Simulation summary

GGA-PBEsol gives Zr$_4$C$_2$NO (space group No. 2) an E$_f$ of -1.69 eV per atom.
GGA-PBEsol gives Sn$_3$Co$_8$Cr$_4$Si (space group No. 166) an E$_f$ of -0.05 eV per atom.
HSE gives NbPdNO (space group P4/nmm) an E$_f$ of -0.36 eV per atom.
MS-PBEl predicts that Mo$_2$Ba$_2$PO$_5$ (space group No. 123) has an E$_f$ of -1.86 eV per atom.
MACE-MPA-0+D3(BJ) (machine-learned potential) predicts that BiCl5 (space group P63/mmc) has an E$_f$ of -0.73 eV per atom.
SevenNet-l3i5 (machine-learned potential) predicts that BiCdTl$_3$ (space group No. 11) has an E$_f$ of -0.01 eV per atom.
mBEEF gives Au3Li7 (space group C2/m) (remark: doubtful: it includes the strain energy of another functional's geometry) an E$_f$ of -0.52 eV per atom.
MACE-MPA-0 (machine-learned potential) predicts that Sn$_5$Se$_6$ (space group No. 12) has an E$_f$ of -0.41 eV per atom.
PET-OMAD-S (machine-learned potential) predicts that Al$_6$N$_3$PAs$_2$ (space group No. 156) has an E$_f$ of -0.61 eV per atom.
r²SCAN gives TiGa$_2$InP$_4$ (space group No. 111) an E$_f$ of -0.44 eV per atom.
PBEsol+D3 predicts that CdK$_2$Rb$_2$P$_2$ (space group No. 166) has an E$_f$ of -0.39 eV per atom.
HSE gives SnCoPd$_2$ (space group No. 216) (remark: doubtful: it includes the strain energy of another functional's geometry) an E$_f$ of -0.50 eV per atom.
SevenNet-l3i5 (machine-learned potential) gives Hf$_2$TaS$_4$Se$_2$ (space group No. 156) (remark: doubtful: it includes the strain energy of another functional's geometry) an E$_f$ of -1.20 eV per atom.
PET-OMat-S (machine-learned potential) gives V$_2$NbZrGe$_2$ (space group No. 99) an E$_f$ of -0.57 eV per atom.
PBEsol+D3(BJ) gives Zn$_7$SnS$_7$Se (space group No. 156) an E$_f$ of -0.75 eV per atom.
r²SCAN gives Bi$_2$SnIn$_5$AsTe (space group No. 1) an E$_f$ of -0.19 eV per atom.
GGA-PBEsol gives MgHgTe2 (space group Pmn21) an E$_f$ of -0.48 eV per atom.
vdW-DF-C09 gives Cu$_5$NiRu$_2$ (space group No. 156) (remark: doubtful: it includes the strain energy of another functional's geometry) an E$_f$ of 0.17 eV per atom.
revTPSS predicts that GaAl5As4Sb2 (space group P3m1) has an E$_f$ of -0.27 eV per atom.
MACE-MPA-0 (machine-learned potential) predicts that AuPdSrAsSb (space group No. 129) has an E$_f$ of -0.65 eV per atom.
SevenNet-l3i5 (machine-learned potential) gives ZnHg$_2$PbSe$_4$ (space group No. 6) an E$_f$ of -0.36 eV per atom.
RPA@r2SCAN predicts that SrCaWO5 (space group P1) has an E$_f$ of -2.83 eV per atom.
HSE06+D3(BJ) gives BiNi$_4$Hf$_4$Sb$_3$ (space group No. 11) (remark: doubtful: it includes the strain energy of another functional's geometry) an E$_f$ of -0.43 eV per atom.
GGA-PBEsol predicts that K3Rb3H4F2 (space group C2) has an E$_f$ of -1.03 eV per atom.
r²SCAN predicts that Pt$_5$La$_2$Si$_2$ (space group No. 123) has an E$_f$ of -1.09 eV per atom.
HSE predicts that CsAlSe3 (space group Cc) has an E$_f$ of -1.07 eV per atom.
optB88-vdW gives CrW$_4$Nb$_5$ (space group No. 123) (remark: doubtful: it includes the strain energy of another functional's geometry) an E$_f$ of 0.00 eV per atom.
SevenNet-l3i5 (machine-learned potential) gives Ag$_3$Ga (space group No. 194) an E$_f$ of -0.02 eV per atom.
PET-OMat-S (machine-learned potential) predicts that VHf$_3$S$_8$ (space group No. 166) (remark: doubtful: it includes the strain energy of another functional's geometry) has an E$_f$ of -1.34 eV per atom.
SevenNet-0 (machine-learned potential) gives AlCuS$_2$ (space group No. 31) an E$_f$ of -0.73 eV per atom.
SCAN predicts that CoCu$_2$Se$_3$ (space group No. 59) (remark: doubtful: it includes the strain energy of another functional's geometry) has an E$_f$ of -0.10 eV per atom.
rev-vdW-DF2 gives W2TiMoS8 (space group P3m1) an E$_f$ of -1.06 eV per atom.